Calculations on Pt₄Pd₂Mg₂B [I4/mmm] with r2SCAN meta-GGA yield an average DOS within approximately ±0.4 eV of the Fermi level of 0.497 states/eV per atom and an enthalpy of mixing ΔH_mix from the Fm-3m end members Mg₂Pt₆B and Mg₂Pd₆B of -21.10 meV atom⁻¹. Calculations on a neutral missing actinium atom (VAc) in a sheet of Ac₂SiBr₂ (35 atoms/cell) with r2SCAN meta-GGA (remark: doubtful) yield a net spin magnetisation per cell of 1 μ_B. Calculations on Pt₃Fe [I4/mmm] with PBEsol+DMFT yield a calculated band gap Eg of 0.0 eV. Calculations on rock-salt NpS with DFT-LDA yield a net spin moment of 1.8 μB per atom. Calculations on the (110) surface of Ba2SeTe [P4/mmm] (10.1 Å film) with HSE06 hybrid DFT yield a calculated lowest direct band-gap energy E_dir of 2.582 eV. Calculations on GaZn₂Rh [P6₃/mmc] with DFT (PBEsol) yield a softest optical mode frequency at q = 0 (negative if unstable) of 66.65 cm⁻¹. Calculations on an arsenic dopant on a selenium site (AsSe) in SnHgCu₂SeTe₃ [Cm] (1 of 4 replaced) with GAM (remark: doubtful: it includes the strain energy of another functional's geometry) yield an energy of substitution of 0.9 eV. With DFT (PBEsol), we obtain for MgScCuZn [F-43m] an average DOS within approximately ±0.2 eV of the Fermi level of 0.529 states/eV per atom, an average Fermi velocity of 5.310 10⁵ m/s, a polycrystalline shear modulus in the Voigt-Reuss-Hill approximation of 45.40 GPa, an isotropic Young's modulus in the Voigt–Reuss–Hill (VRH) scheme of 114.9 GPa, a C11 of 114.2 GPa and a C12 of 65.04 GPa. With HSE06+BSE, we obtain for CsHO [Cmc2₁] a RI at 589 nm (incl. excitons) of 1.788. With MS1, we obtain for the Au₅Sc(010) surface [C2/m] (d_slab = 8.1 Å) (remark: doubtful: it includes the strain energy of another functional's geometry) a γ_surf of 1.3 J/m2. Calculations on a vanadium dopant on a niobium site (site 2 of 3) in ordered Ta₀.₂₅Nb₀.₇₅N [Pmm2] (16.7% V-doped) with r2SCAN+rVV10 yield an average DOS within approximately ±0.4 eV of the Fermi level of 0.214 states/eV per atom. Calculations on the CuRuYLa(110) surface [F-43m] (d_slab = 9.8 Å) with HSEsol+SOC yield a calculated band gap Eg of 0.0 eV. With DFT-LDA, we obtain for the Rb₃O₄F(100) surface [I4/mmm] (d_slab = 4.0 Å) (remark: doubtful: it includes the strain energy of another functional's geometry) a γ_surf of 0.4 J/m2. With r2SCAN meta-GGA, we obtain for the Cu₄Ag₂Pt(11-20) surface [R3m] (d_slab = 5.4 Å) an average DOS within approximately ±0.2 eV of the Fermi level of 0.365 states/eV per atom. With DFT (PBEsol), we obtain for a neutral native molybdenum interstitial (Moᵢ) in MoK₂O₃S [C2/m] (28-atom cell, μi = μi(pure element)) a formation energy E_f of 3.8 eV. With r2SCAN+D3(BJ), we obtain for WMo₃S₄Se₄ [Pm] a calculated band gap Eg of 1.0 eV.